First-principles data

solid AlF3 in R-3c, etch reaction AlF3(s) + H(Me2amd)(g) → AlF2(Me2amd)(g) + HF(g) (Me2amd = N,N'-dimethylacetamidinate) by RPBE//r2SCAN+rVV10 (remark: only r2SCAN+rVV10 has a lab check's verdict) => energy of the overall reaction per atom removed 1.56 eV
m-HfO2(-111) fluorinated to 18.3 F per nm², reaction Hf* + 4 F* + 2 Hacnac(g) → Hf vacancy + HfF2(acnac)2(g) + 2 HF(g) (acnac = 4-iminopent-2-en-2-olate) at a top Hf atom (originally bonded to already come out onto the surface, 6.3 Å from its site, and has 6 F), surface: rebuilt, cell area: 1.31 nm² by rev-vdW-DF2//r2SCAN+rVV10 (remark: r2SCAN+rVV10 missed its lab check on which materials etch; the surface has many rebuilt forms, and lower ones may exist; the surface is metastable, as it has a lower form) => energy of the overall reaction per atom removed 2.19 eV
bulk Al2O3 in R-3c, etch reaction 1/2 Al2O3(s) + 3 HCl(g) + PMe3(g) → AlCl3(PMe3)(g) + 1.5 H2O(g) by RPBE//r2SCAN+rVV10 (remark: only r2SCAN+rVV10 has a lab check's verdict) => energy of the overall reaction per atom removed -0.78 eV
solid SnF4 in I4/mmm, etch reaction SnF4(s) + 3 HCl(g) → SnFCl3(g) + 3 HF(g) by r2SCAN+rVV10 => energy of the overall reaction per atom removed 0.99 eV
ZnF2(110), reaction Zn* + 2 F* + Al(CH3)3(g) → Zn vacancy + ZnF(CH3)(g) + AlF(CH3)2(g) at a top Zn atom (originally bonded to 5 F), periodic surface cell, 1.65 nm² in area by r2SCAN+rVV10 (remark: this method missed its lab check on which materials etch) => energy of the overall reaction per atom removed 2.48 eV
β-Ga2O3(010) slab with a fluorinated surface holding 11.6 F per nm², reaction Ga* + 3 F* + 3 Zn(C2H5)2(g) → Ga vacancy + Ga(C2H5)3(g) + 3 ZnF(C2H5)(g) at a top Ga atom (originally bonded to 3 F and 2 O), periodic surface cell, 1.37 nm² in area by HSE06-D3(BJ)//r2SCAN+rVV10 (remark: r2SCAN+rVV10 missed its lab check on which materials etch; the surface is metastable, as it has a lower form) => energy of the overall reaction per atom removed 3.59 eV
NiCl2(10-14), reaction Ni* + 2 Cl* + 2 CH4(g) → Ni vacancy + Ni(CH3)2(g) + 2 HCl(g) at a top Ni atom (originally bonded to 5 Cl), 1.44 nm² cell by HSE06-D3(BJ)//r2SCAN+rVV10 (remark: r2SCAN+rVV10 missed its lab check on which materials etch; another spin state is close in energy) => energy of the overall reaction per atom removed 7.14 eV
beta-ZrF4 (-111), reaction Zr* + 4 F* + Ga(NMe2)3(g) → Zr vacancy + ZrF3(NMe2)(g) + GaF(NMe2)2(g) at a top Zr atom (originally bonded to 6 F), periodic surface cell, 1.80 nm² in area by RPBE//r2SCAN+rVV10 (remark: r2SCAN+rVV10 missed its lab check on which materials etch) => energy of the overall reaction per atom removed 0.81 eV
LaF3(0001), reaction La* + 3 F* + 2 HI(g) → La vacancy + LaFI2(g) + 2 HF(g) at a top La atom (originally bonded to 9 F), periodic surface cell, 1.33 nm² in area by rev-vdW-DF2//r2SCAN+rVV10 (remark: r2SCAN+rVV10 missed its lab check on which materials etch) => energy of the overall reaction per atom removed 5.60 eV
solid HfF4 in C2/c, etch reaction HfF4(s) + 3 HCOOH(g) → HfF(HCOO)3(g) + 3 HF(g) by rev-vdW-DF2//r2SCAN+rVV10 (remark: only r2SCAN+rVV10 has a lab check's verdict) => energy of the overall reaction per atom removed 2.60 eV
amorphous-state HfF4, reaction Hf* + 4 F* + 2 PMe3(g) → Hf vacancy + HfF4(PMe3)2(g) at a top Hf atom (originally bonded to 6 F), periodic surface cell, 1.39 nm² in area by r2SCAN+rVV10 (remark: not checked against measurements; one site of one small amorphous model) => energy of the overall reaction per atom removed 1.22 eV
fluorinated wz-ZnO(10-10), 11.9 F nm⁻², reaction Zn* + 2 F* + 2 SiBr4(g) → Zn vacancy + ZnBr2(g) + 2 SiFBr3(g) at a top Zn atom (originally bonded to 4 F and 1 O), periodic surface cell, 1.34 nm² in area by r2SCAN+rVV10 (remark: this method missed its lab check on which materials etch; the surface is metastable, as it has a lower form) => energy of the overall reaction per atom removed 0.01 eV
hexacoordinate site on the (100) face of ScF3, reaction Sc* + 3 F* + 3 Sn(acac)2(g) → Sc vacancy + Sc(acac)3(g) + 3 SnF(acac)(g) at a top Sc atom (originally bonded to 6 F), periodic surface cell, 1.62 nm² in area by rev-vdW-DF2//r2SCAN+rVV10 (remark: r2SCAN+rVV10 missed its lab check on which materials etch; includes a rearrangement of the surface; the vacancy's form may be peculiar to r2SCAN+rVV10) => energy of the overall reaction per atom removed 2.58 eV
m-HfO2(-111) fluorinated to 18.3 F per nm², reaction Hf* + 4 F* + 3 HNMe2(g) → Hf vacancy + HfF(NMe2)3(g) + 3 HF(g) at a top Hf atom (originally bonded to already come out onto the surface, 6.3 Å from its site, and has 6 F), surface: rebuilt, cell area: 1.31 nm² by ωB97M-V//r2SCAN+rVV10 (remark: r2SCAN+rVV10 missed its lab check on which materials etch; the surface has many rebuilt forms, and lower ones may exist; the surface is metastable, as it has a lower form) => energy of the overall reaction per atom removed 6.38 eV
solid ZnCl2 in Pna21, etch reaction ZnCl2(s) + 2 C2H6(g) → Zn(C2H5)2(g) + 2 HCl(g) by RPBE//r2SCAN+rVV10 (remark: only r2SCAN+rVV10 has a lab check's verdict) => energy of the overall reaction per atom removed 3.62 eV
(111)-oriented bixbyite Y2O3 with a clean surface, reaction Y* + 3 HCl(g) + NH3(g) → Y vacancy holding 3 H + YCl3(NH3)(g) at a top Y atom (originally bonded to 5 O), periodic surface cell, 1.94 nm² in area by HSE06-D3(BJ)//r2SCAN+rVV10 (remark: not checked against measurements) => energy of the overall reaction per atom removed -1.69 eV